Crystal  System  Method  Remark  Bond dissociation energy at 0 K [eV]
the gas-phase dissociation Si(nPr)Cl → SiCl + nPr  -  B2GP-PLYP-D3(BJ)//ωB97X-D3(BJ)  not checked against measurements  2.91
gas-phase dissociation GaMe2(acac) → GaMe(acac) + CH3  acac: acetylacetonato  r²SCAN-D4//ωB97X-D3(BJ)  not checked against measurements  3.10
the gas-phase dissociation GaH2(OSiMe3) → GaH2 + OSiMe3  -  PBE0-D3(BJ)//ωB97X-D3(BJ)  not checked against measurements  4.57
gas-phase dissociation MoCl(OMe) → MoCl + OCH3  -  B2GP-PLYP-D3(BJ)//ωB97X-D3(BJ)  not checked against measurements  3.67
gas-phase dissociation EtC≡CEt → CH3CH2CCCH2 + CH3  parent molecule: 3-hexyne  r²SCAN-D4//ωB97X-D3(BJ)  not checked against measurements  2.80
the gas-phase dissociation InCl3(NHMe2) → InCl3 + HNMe2  -  PBE0-D3(BJ)//ωB97X-D3(BJ)  not checked against measurements  1.48
the gas-phase dissociation MoCl2Br → MoClBr + Cl  -  r²SCAN-D4//ωB97X-D3(BJ)  not checked against measurements  4.03
the gas-phase dissociation SiMe3(NEtMe) → SiMe3 + NEtMe  -  ωB97M-V//ωB97X-D3(BJ)  not checked against measurements  4.10
splitting of a free NbF3 molecule into neutral NbF2 and F fragments  -  PBE0-D3(BJ)//ωB97X-D3(BJ)  not checked against measurements; a ground state's spin is unsure  5.58
gas-phase dissociation ZnCl(StBu) → Zn(StBu) + Cl  -  PBE0-D3(BJ)//ωB97X-D3(BJ)  not checked against measurements  4.44
splitting of a free AsH2Cl molecule into neutral AsHCl and H fragments  -  ωB97M-V//ωB97X-D3(BJ)  not checked against measurements  2.91
gas-phase dissociation IrMe(CO)2 → IrMe(CO) + CO  -  r²SCAN-D4//ωB97X-D3(BJ)  not checked against measurements  2.28
splitting of a free IrI4 molecule into neutral IrI3 and I fragments  -  r²SCAN-D4//ωB97X-D3(BJ)  not checked against measurements; a ground state's spin is unsure  2.20
the gas-phase dissociation Zr(MeCp)2Me → Zr(MeCp)2 + CH3  -  B2GP-PLYP-D3(BJ)//ωB97X-D3(BJ)  not checked against measurements  3.00
splitting of a free SFBr molecule into neutral SBr and F fragments  -  B2GP-PLYP-D3(BJ)//ωB97X-D3(BJ)  not checked against measurements  3.33
gas-phase dissociation WO2(NMe2)2 → WO2(NMe2) + NMe2  -  ωB97M-V//ωB97X-D3(BJ)  not checked against measurements  3.78